RbKSe3 [Cmc2_1] by HSE -> calculated band-gap energy 1.61 eV